Calculated properties

polar orthorhombic (Pca21) Hf0.5Zr0.5O2 with La on 6.25% of the cation sites and compensating vacancies on 1.56% of the O sites, stress-free, one quasi-random Hf15Zr15La2O63 cell
functional: DFT (LDA)
remark: not checked against measurements
orientationally averaged ε_∞: 5.29

HfO2 in the tetragonal P42/nmc structure with La replacing 6.25% of the cations, charge-balanced by vacancies on 1.56% of the O sites, polar-phase (111) in-plane lattice, ε_∥ = -3%, this phase in its lowest-energy epitaxial orientation, single quasirandom Hf30La2O63 supercell
functional: DFT (LDA)
remark: not checked against measurements; the tetragonal cell is distorted, and is tetragonal only on average
orientationally averaged ε_∞: 5.17

ZrO2 in the tetragonal P42/nmc structure with Nd replacing 6.25% of the cations, charge-balanced by vacancies on 1.56% of the O sites, cell and ions relaxed to zero stress, single Zr30Nd2O63 SQS cell
functional: r2SCAN+rVV10
remark: not checked against measurements; the cell is held, and may deform if free
orientationally averaged ε_∞: 5.05

ZrO2 in the tetragonal P42/nmc structure with Ga replacing 6.25% of the cations, charge-balanced by vacancies on 1.56% of the O sites, polar-phase (111) in-plane lattice, ε_∥ = 0%, this phase in its lowest-energy epitaxial orientation, single quasirandom Zr30Ga2O63 supercell
functional: DFT (r2SCAN)
remark: not checked against measurements
orientationally averaged ε_∞: 4.99

polar orthorhombic (Pca21) ZrO2 with Ba on 3.12% of the cation sites and Nb on 6.25% of the cation sites, stress-free, one quasi-random Zr29Nb2BaO64 cell
functional: DFT (LDA)
remark: not checked against measurements
orientationally averaged ε_∞: 5.61

lanthanum–titanium co-doped tetragonal ZrO2 (P42/nmc), on 6.25% and 3.12% of cation sites respectively, with 1.56% of O sites vacant as compensation, cell and ions relaxed to zero stress, single Zr29La2TiO63 SQS cell
functional: DFT (r2SCAN)
remark: not checked against measurements; the tetragonal cell is distorted, and is tetragonal only on average
orientationally averaged ε_∞: 5.05

monoclinic (P21/c) ZrO2 with Gd on 6.25% of the cation sites, Ti on 3.12% of the cation sites and compensating vacancies on 1.56% of the O sites, stress-free, one quasi-random Zr29Gd2TiO63 cell
functional: DFT (r2SCAN)
remark: not checked against measurements
orientationally averaged ε_∞: 4.81

Si:Hf0.5Zr0.5O2, tetragonal P42/nmc, 6.25% cation-site substitution with 3.12% O-site vacancies that are not charge-compensated, cell and ions relaxed to zero stress, single Hf15Zr15Si2O62 SQS cell
functional: r2SCAN+rVV10
remark: not checked against measurements; the tetragonal cell is distorted, and is tetragonal only on average
orientationally averaged ε_∞: 5.15

monoclinic (P21/c) ZrO2 with Al on 3.12% of the cation sites and F on 1.56% of the anion sites, stress-free, one quasi-random Zr31AlO63F cell
functional: hybrid DFT (HSE06)
remark: not checked against measurements
orientationally averaged ε_∞: 4.45

aluminum-doped Hf0.5Zr0.5O2, monoclinic P21/c polymorph, 6.25% cation-site substitution, 1.56% of O sites vacant as compensation, cell and ions relaxed to zero stress, single Hf15Zr15Al2O63 SQS cell
functional: r2SCAN+rVV10
remark: not checked against measurements
orientationally averaged ε_∞: 4.61

Ti-substituted HfO2 (monoclinic, P21/c) with a Ti cation fraction of 37.5%, cell and ions relaxed to zero stress, single Hf20Ti12O64 SQS cell
functional: DFT (LDA)
remark: not checked against measurements
orientationally averaged ε_∞: 5.89

tetragonal (P42/nmc) HfO2 with Ce on 12.5% of the cation sites, clamped to the polar phase's (111) plane at -2% biaxial strain, in its own lowest orientation, one quasi-random Hf28Ce4O64 cell
functional: r2SCAN+rVV10
remark: not checked against measurements; the tetragonal cell is distorted, and is tetragonal only on average
orientationally averaged ε_∞: 4.96

monoclinic (P21/c) Hf0.5Zr0.5O2 with Gd on 3.12% of the cation sites and Ta on 3.12% of the cation sites, stress-free, one quasi-random Hf15Zr15GdTaO64 cell
functional: r2SCAN+rVV10
remark: not checked against measurements
orientationally averaged ε_∞: 4.76

Y/P co-substituted HfO2 (monoclinic, P21/c) with cation fractions of 9.38% and 9.38%, respectively, cell and ions relaxed to zero stress, single Hf26Y3P3O64 SQS cell
functional: hybrid DFT (HSE06)
remark: not checked against measurements
orientationally averaged ε_∞: 4.00

tetragonal (P42/nmc) ZrO2 with Al on 3.12% of the cation sites, Y on 3.12% of the cation sites and compensating vacancies on 1.56% of the O sites, stress-free, one quasi-random Zr30AlYO63 cell
functional: r2SCAN+rVV10
remark: not checked against measurements
orientationally averaged ε_∞: 5.00

barium-doped HfO2, monoclinic P21/c polymorph, 9.38% cation-site substitution, 4.69% of O sites vacant as compensation, cell and ions relaxed to zero stress, single Hf29Ba3O61 SQS cell
functional: DFT (r2SCAN)
remark: not checked against measurements
orientationally averaged ε_∞: 4.48